Relaxed structures from a DFT study of one O atom on free-standing graphene with a Stone-Wales defect

They can include metastable forms, forms that only their symmetry keeps from distorting, and reference structures, such as a clean host or a free molecule. Many lattices were held, and may come from another functional. Learned potentials proposed many of the starting structures, and made any amorphous part.

A sheet (72 C and 1 O atoms), relaxed in r2SCAN+rVV10:
73
Lattice="14.7365 0 0 -7.3683 12.7622 0 0 0 14" pbc="T T F"
C 4.305 6.022 5.695
C 3.061 6.741 5.695
C 3.112 3.955 5.804
C 4.339 4.619 5.762
C 1.867 4.674 5.804
C 1.828 6.069 5.763
C 5.538 6.694 5.768
C 3.027 8.144 5.768
C 5.499 8.089 5.816
C 4.254 8.808 5.816
C 5.57 3.89 5.914
C 6.784 5.993 5.918
C 0.582 6.77 5.914
C 1.796 8.873 5.918
C 3.154 2.569 6.019
C 0.646 4.017 6.019
C 6.806 4.578 5.983
C 0.56 8.184 5.983
C 6.719 8.745 6.034
C 4.212 10.193 6.034
C 5.576 2.486 6.087
C -0.637 6.073 6.087
C 8.003 6.69 6.093
C 1.79 10.277 6.093
C 4.332 1.808 6.16
C 6.797 1.771 6.239
C 8.034 3.87 6.182
C -0.602 4.656 6.161
C 9.233 5.99 6.242
C -1.867 6.773 6.239
C 7.968 8.106 6.17
C -0.668 8.893 6.182
C 0.569 10.992 6.241
C 3.034 10.954 6.17
C 6.749 0.358 6.329
C 1.951 1.953 6.284
C 8.046 2.454 6.279
C 0.714 2.667 6.285
C 9.266 4.567 6.28
C -3.066 6.026 6.329
C 10.432 6.737 6.331
C -1.9 8.196 6.279
C 6.651 10.094 6.303
C -0.68 10.309 6.28
C 5.414 10.808 6.303
C 0.617 12.405 6.331
C 9.254 0.323 6.396
C 4.242 0.407 6.403
C 9.283 1.737 6.42
C -1.77 3.879 6.403
C 10.505 3.853 6.419
C 11.715 4.586 6.394
C -4.349 8.177 6.397
C -3.139 8.909 6.42
C 9.136 8.884 6.41
C -1.917 11.026 6.419
C -1.888 12.44 6.393
C 3.124 12.355 6.41
C 10.547 2.418 6.507
C -3.181 10.345 6.507
C 11.781 0.242 6.628
C 13.049 2.438 6.622
C -5.682 10.325 6.628
C -4.414 12.521 6.622
C 1.813 0.644 6.674
C 11.799 1.696 6.65
C -0.351 1.893 6.674
C 7.717 10.869 6.686
C -4.433 11.067 6.65
C 5.553 12.119 6.686
C 0.356 0.618 7.052
C 7.011 12.147 7.06
O 0.003 0.007 8.305

A sheet (72 C and 1 O atoms), relaxed in r2SCAN+rVV10:
73
Lattice="14.7365 0 0 -7.3683 12.7622 0 0 0 14" pbc="T T F"
C 5.484 8.066 5.836
C 6.719 8.742 5.817
C 6.677 10.124 5.835
C 4.251 8.799 5.865
C 4.231 10.21 5.928
C 5.455 10.856 5.946
C 5.513 6.673 6.003
C 3.029 8.129 6.012
C 7.968 8.106 5.997
C 4.284 5.999 6.149
C 6.76 5.982 6.118
C 3.053 6.724 6.132
C 7.99 6.69 6.109
C 1.809 8.87 6.131
C 7.78 10.917 6.114
C 0.577 8.183 6.245
C 9.15 8.89 6.171
C 1.814 10.286 6.208
C 3.061 10.971 6.169
C 6.778 4.579 6.318
C 9.22 5.999 6.281
C 1.83 6.056 6.315
C 0.592 6.77 6.319
C 10.421 6.75 6.32
C -4.348 8.184 6.293
C -0.656 8.897 6.336
C -5.651 10.336 6.297
C 5.545 3.892 6.443
C 8.014 3.874 6.426
C 4.311 4.609 6.39
C 9.245 4.578 6.417
C -3.083 6.048 6.425
C -0.632 6.079 6.45
C -1.87 6.779 6.404
C -1.892 8.199 6.367
C -3.133 8.911 6.38
C -0.66 10.311 6.409
C 0.591 10.998 6.377
C 5.654 12.176 6.365
C 3.162 12.378 6.403
C 9.276 0.329 6.504
C 8.03 2.458 6.527
C -3.163 10.337 6.499
C -1.899 11.021 6.536
C 7.137 12.169 6.531
C 0.637 12.407 6.487
C 11.835 0.276 6.559
C 6.764 0.355 6.586
C 9.276 1.744 6.564
C 6.785 1.769 6.582
C 10.524 2.435 6.645
C 5.551 2.487 6.613
C 10.481 3.873 6.564
C 3.091 3.951 6.62
C 11.681 4.625 6.556
C 1.861 4.672 6.552
C -4.417 11.052 6.583
C -1.868 12.431 6.637
C -1.82 3.947 6.734
C -0.609 4.678 6.653
C 4.266 0.386 6.797
C 11.777 1.718 6.792
C 4.314 1.808 6.796
C 0.641 4.014 6.761
C 3.114 2.566 6.898
C -4.379 12.47 6.881
C 12.948 2.539 7.016
C 1.909 1.926 7.227
C 0.677 2.682 7.176
C 1.853 0.512 7.262
C 0.462 0.15 7.395
C -0.538 2.075 7.456
O -0.386 0.917 8.183

A sheet (72 C and 1 O atoms), relaxed in r2SCAN+rVV10:
73
Lattice="14.7365 0 0 -7.3683 12.7622 0 0 0 14" pbc="T T F"
C 5.489 8.066 5.887
C 6.718 8.735 5.927
C 4.233 8.784 5.89
C 4.197 10.187 5.927
C 6.653 10.117 6.002
C 5.414 10.831 5.993
C 5.527 6.676 6.074
C 3.016 8.125 6.091
C 6.776 5.978 6.192
C 8.007 6.674 6.217
C 7.97 8.089 6.152
C 1.79 8.858 6.229
C 1.785 10.272 6.244
C 3.026 10.952 6.154
C 4.303 6.02 6.277
C 3.059 6.736 6.289
C 6.801 4.579 6.39
C 9.237 5.984 6.428
C 0.567 8.176 6.444
C 7.675 10.924 6.447
C 0.57 10.992 6.435
C 5.579 12.146 6.39
C 3.123 12.357 6.371
C 11.793 0.245 6.513
C 9.255 0.316 6.499
C 5.571 3.908 6.544
C 8.038 3.864 6.484
C 9.272 4.558 6.509
C 9.126 8.841 6.455
C -0.676 10.307 6.545
C 0.615 12.4 6.519
C 6.743 0.354 6.65
C 9.291 1.73 6.582
C 6.796 1.771 6.638
C 8.047 2.45 6.57
C 10.508 3.845 6.65
C 4.344 4.646 6.55
C 1.85 6.085 6.573
C 10.431 6.728 6.564
C 0.596 6.777 6.591
C -4.37 8.169 6.61
C -0.67 8.892 6.553
C 11.81 1.68 6.725
C 10.551 2.41 6.655
C 5.579 2.502 6.696
C 11.718 4.578 6.741
C -3.069 6.016 6.691
C -0.629 6.076 6.747
C -1.867 6.768 6.706
C -1.899 8.192 6.664
C -3.142 8.913 6.729
C -1.912 11.021 6.695
C 7.03 12.186 6.691
C -1.888 12.444 6.745
C 3.137 4.01 6.841
C 1.9 4.719 6.849
C -5.763 10.295 6.793
C -3.144 10.324 6.806
C 4.242 0.423 6.886
C 4.342 1.839 6.882
C 13.048 2.408 6.927
C -1.77 3.87 6.887
C -0.592 4.669 6.909
C 3.175 2.62 7.031
C 0.675 4.055 7.037
C -4.418 11.073 7.041
C -4.421 12.555 7.007
C 0.297 0.528 7.094
C -0.36 1.836 7.132
C 1.785 0.618 7.173
C 1.967 1.996 7.223
C 0.735 2.696 7.215
O -5.239 10.562 8.113

A sheet (72 C and 1 O atoms), relaxed in r2SCAN+rVV10:
73
Lattice="14.7365 0 0 -7.3683 12.7622 0 0 0 14" pbc="T T F"
C 5.48 8.046 5.757
C 6.711 8.717 5.77
C 4.234 8.766 5.761
C 6.655 10.094 5.809
C 4.202 10.171 5.774
C 5.424 10.813 5.82
C 5.521 6.661 5.938
C 6.77 5.97 6.04
C 7.999 6.672 6.05
C 3.014 8.106 5.952
C 7.963 8.088 5.967
C 3.025 10.936 5.961
C 4.296 6.001 6.134
C 3.054 6.715 6.146
C 1.789 8.841 6.062
C 1.783 10.257 6.05
C 7.726 10.907 6.121
C 5.604 12.15 6.149
C 3.119 12.345 6.134
C 9.251 0.304 6.243
C 6.796 4.565 6.21
C 9.231 5.979 6.222
C 9.134 8.877 6.156
C 0.562 10.977 6.208
C 11.788 0.247 6.262
C 9.276 1.717 6.316
C 8.038 2.437 6.328
C 8.03 3.852 6.273
C 9.268 4.55 6.298
C 10.425 6.727 6.313
C -4.36 8.168 6.288
C 0.562 8.159 6.259
C -0.676 8.877 6.32
C -5.689 10.331 6.264
C -0.688 10.295 6.302
C 0.609 12.386 6.269
C 6.744 0.34 6.39
C 6.791 1.753 6.396
C 10.536 2.396 6.401
C 10.498 3.84 6.428
C 5.565 3.888 6.357
C 4.341 4.625 6.383
C 1.843 6.061 6.425
C 0.59 6.758 6.428
C -1.906 8.183 6.395
C -3.15 8.898 6.37
C -3.191 10.331 6.418
C -1.925 11.011 6.409
C 7.049 12.2 6.376
C 11.765 1.657 6.474
C 5.574 2.478 6.479
C 11.709 4.579 6.534
C -3.075 6.017 6.456
C -1.873 6.757 6.481
C -4.448 11.055 6.468
C -1.894 12.425 6.47
C 4.242 0.388 6.625
C -0.634 6.061 6.58
C 4.34 1.807 6.658
C -1.792 3.897 6.747
C 3.132 3.982 6.67
C 1.896 4.694 6.705
C -4.428 12.49 6.673
C 3.179 2.592 6.828
C -0.609 4.653 6.788
C 0.343 0.468 6.889
C 1.789 0.575 6.927
C 12.98 2.398 6.919
C 0.676 4.023 6.942
C 1.974 1.964 7.044
C 0.774 2.681 7.143
C -0.346 1.779 7.183
O 13.442 1.939 8.243

A sheet (72 C and 1 O atoms), relaxed in r2SCAN+rVV10:
73
Lattice="14.7365 0 0 -7.3683 12.7622 0 0 0 14" pbc="T T F"
C 5.545 3.908 5.938
C 3.093 3.975 5.86
C 4.318 4.647 5.882
C 1.859 4.69 5.907
C 5.545 2.493 6.029
C 3.12 2.57 5.958
C 0.633 4.005 6.046
C 6.777 4.598 6.003
C 4.293 6.049 5.992
C 1.836 6.09 5.997
C 4.303 1.806 6.074
C 1.914 1.934 6.138
C 8.009 3.885 6.088
C 6.765 6.01 6.088
C 5.52 6.717 6.137
C 0.597 6.786 6.134
C 3.065 6.772 6.069
C 6.764 1.779 6.169
C 8.006 2.471 6.181
C 0.68 2.633 6.207
C 10.474 3.884 6.247
C 9.243 4.586 6.152
C -0.607 4.653 6.179
C 9.231 6.001 6.198
C -0.629 6.075 6.174
C 7.997 6.693 6.212
C 4.224 0.4 6.296
C 6.726 0.369 6.316
C -1.784 3.866 6.35
C 11.704 4.587 6.295
C -3.06 6.02 6.279
C 10.441 6.731 6.288
C -1.858 6.771 6.278
C 0.584 8.195 6.293
C 3.043 8.162 6.336
C 9.235 1.766 6.366
C 10.476 2.473 6.375
C 5.491 8.08 6.435
C 7.985 8.086 6.423
C -4.322 8.161 6.401
C -1.88 8.193 6.355
C -3.117 8.902 6.436
C -0.651 8.897 6.378
C 1.818 8.886 6.42
C -1.904 11.029 6.443
C -1.901 12.443 6.358
C 9.201 0.358 6.545
C 1.769 0.593 6.463
C 9.176 8.851 6.519
C -3.153 10.335 6.495
C -0.661 10.316 6.45
C 0.579 11.009 6.527
C 0.587 12.423 6.463
C -4.425 12.496 6.486
C -0.385 1.815 6.601
C 13.016 2.431 6.6
C 6.735 8.703 6.595
C 4.261 8.816 6.582
C 1.818 10.294 6.626
C -4.398 11.053 6.604
C 11.695 1.79 6.696
C -5.61 10.284 6.736
C 0.356 0.514 6.846
C 3.042 10.97 6.918
C 3.031 12.427 6.923
C 6.725 10.008 6.986
C 4.235 10.179 6.982
C 7.853 10.81 7.057
C 11.512 0.498 7.194
C 5.508 10.7 7.286
C 7.264 12.12 7.357
C 5.9 11.941 7.671
O 12.467 0.163 8.14
